In₅N₂PSbAs (Cm, no. 8)
functional: N12
atomic volume: 22.5 Å3/atom

PbSi₇C₈ (P4̄m2, no. 115)
functional: DFT-HSE06
calculated minimum direct band gap: 1.598 eV

Mg₂H₂O₃ (P3̄m1, no. 164), uniaxial strain ε = -2% along [112̄0]
functional: HSE06+D3
atomic volume: 8.2 Å3/atom

CuSiSO₂ (Pmc2₁, no. 26), at a pressure of 2 GPa
functional: vdW-DF-C09
remark: doubtful: the run may have ended in a false, metastable or unconverged electronic or spin state
magnetic moment per atom: 0.00 μB per atom

ScAuO₂ (P6₃/mmc, no. 194), (0001)-plane biaxial strain: -0.5%
functional: DFT-PBEsol
strain along the (0001) plane normal: 0.306 %

Pd₂AgZn (P4/mmm, no. 123)
functional: HSE03
remark: without LO-TO splitting
highest-frequency Γ mode without LO–TO splitting: 205 cm⁻¹

AgCuCdGeS4 (I-4)
functional: PBE0-1/3
atomic volume: 21.4 Å3/atom

Y2Ir2Cu (Immm)
functional: DFT-PBEsol
bulk modulus K: 137 GPa

B19 WIr, (001)-plane biaxial strain: +1.6%
functional: PET-OMat-S (machine-learned potential)
lowest zone-centre optic mode frequency (negative when imaginary): 92.90 cm⁻¹

Pb₄SnSSe₄ (R3m, no. 160)
functional: DFT-r2SCAN
calculated band-gap energy: 0.40 eV

Y₂ZrO₃ (I4/mmm, no. 139)
functional: DFT-PBEsol
bulk modulus K: 167 GPa

Cs3TlF4 (R3m)
functional: optB88-vdW
C13: 25.50 GPa
C33: 36.49 GPa
C44: 13.77 GPa
Poisson's ratio (Voigt–Reuss–Hill average): 0.350
longitudinal acoustic velocity (polycrystalline average): 2.802 km s⁻¹
speed of sound (shear waves, polycrystal): 1.346 km s⁻¹